Computed values

- YSc2InN4 (I-4m2): PET-MAD-S 1.6+D3(BJ) (machine-learned potential) volume 12.4 Å³ per atom